When a cobalt-for-copper substitution in tetragonal Pt3Cu2Al10 (I4/mmm) (on 1 of 4 sublattice sites) is calculated with N12, the substitutional energy is -0.67 eV.